Computed values

Zr2Ti2CrN5 (R3m, #160), neutral vacant Zr site (Va_Zr) (site 1 of 2), 40-atom cell
functional: r2SCAN meta-GGA
density of electronic states g(E) within roughly 0.4 eV on either side of the Fermi level: 0.305 states/eV per atom
spin polarization near the Fermi level: -8.05 %
total magnetization of the cell: 9.175 μB
highest spin magnetic moment among all atomic sites: 2.421 μB

B11 TiAg (P4/nmm, #129), Co-on-Ag substitution (Co_Ag), 1 in 16
functional: r2SCAN meta-GGA
density of electronic states g(E) within roughly 0.4 eV on either side of the Fermi level: 0.529 states/eV per atom

TiNbCo6 (Fm-3m)
functional: HSE06 hybrid DFT
density of electronic states g(E) within roughly 0.4 eV on either side of the Fermi level: 0.302 states/eV per atom

FePt3 (P4/mmm, #123), Cr-on-Pt substitution (Cr_Pt) (site 2 of 2), 1 in 24
functional: GGA-PBEsol
remark: doubtful: the run may have ended in a false, metastable or unconverged electronic or spin state
density of electronic states g(E) within roughly 0.4 eV on either side of the Fermi level: 0.948 states/eV per atom
spin polarization near the Fermi level: 7.23 %
total magnetization of the cell: 0.711 μB

Sc2ZrS3 (P63/mmc, #194), neutral vacant S site (Va_S) (next to 6 Sc), 36-atom cell
functional: vdW-DF-C09
density of electronic states g(E) within roughly 0.4 eV on either side of the Fermi level: 0.485 states/eV per atom

AuCu4Sn (F-43m, #216)
functional: vdW-DF2
density of electronic states g(E) within roughly 0.4 eV on either side of the Fermi level: 0.399 states/eV per atom

PdAl2 (Fm-3m, #225)
functional: rev-vdW-DF2
remark: doubtful
density of electronic states g(E) within roughly 0.4 eV on either side of the Fermi level: 0.345 states/eV per atom

Al5N4As (Cm, #8), O-on-N substitution (O_N) (site 1 of 2), 1 in 12
functional: r2SCAN+SOC
density of electronic states g(E) within roughly 0.4 eV on either side of the Fermi level: 0.062 states/eV per atom

Mg6PtIn2 (P31m, #157)
functional: r2SCAN+SOC
density of electronic states g(E) within roughly 0.4 eV on either side of the Fermi level: 0.339 states/eV per atom

AuCu2InSn4 (P-3m1, #164), Pd-on-Cu substitution (Pd_Cu), 1 in 8
functional: vdW-DF-cx
density of electronic states g(E) within roughly 0.4 eV on either side of the Fermi level: 0.415 states/eV per atom

Nb5Ru6Pt (Immm, #71)
functional: OFR2
density of electronic states g(E) within roughly 0.4 eV on either side of the Fermi level: 0.740 states/eV per atom

MnAl (Pm-3m)
functional: vdW-DF-cx
density of electronic states g(E) within roughly 0.4 eV on either side of the Fermi level: 1.002 states/eV per atom
spin polarization near the Fermi level: -76.56 %
highest spin magnetic moment among all atomic sites: 1.813 μB
measured: MnAl (τ, P4/mmm): ordered moment 1.94 μB (for Mn)

Ag2Cu3Al8 (Cmmm, #65)
functional: DFT-LDA
density of electronic states g(E) within roughly 0.4 eV on either side of the Fermi level: 0.271 states/eV per atom

γ-TiAl, Mg-on-Al substitution (Mg_Al), 12.5% Mg
functional: HSE06 hybrid DFT
density of electronic states g(E) within roughly 0.4 eV on either side of the Fermi level: 0.641 states/eV per atom

Cu6InSn (P-6m2), Ni substituting for Cu (site 2 of 2), 1 in 18
functional: r2SCAN meta-GGA
remark: doubtful
density of electronic states g(E) within roughly 0.4 eV on either side of the Fermi level: 0.294 states/eV per atom

PdAu5 (P2/m)
functional: r2SCAN meta-GGA
density of electronic states g(E) within roughly 0.4 eV on either side of the Fermi level: 0.280 states/eV per atom